Simulation summary

r²SCAN run on Sr2Mg6Zn3 in P-62m finished: CIE 1976 lightness = 88, CIE 1976 a* coordinate = 7, CIELAB yellow-blue coordinate b* = 8, chroma C* = 11
r²SCAN run on Ni3Al2Si in Cmmm finished: CIE 1976 lightness = 75, CIE 1976 a* coordinate = 0.00, CIELAB yellow-blue coordinate b* = 2, chroma C* = 2
r²SCAN run on Sr₂InRhO₆ in Fm3̄m finished: CIE 1976 lightness = 43, CIE 1976 a* coordinate = 2, CIELAB yellow-blue coordinate b* = -3, chroma C* = 4
r²SCAN run on Ag₂Zn₂F₇ in Fd3̄m finished: CIE 1976 lightness = 30, CIE 1976 a* coordinate = -19, CIELAB yellow-blue coordinate b* = 10, chroma C* = 21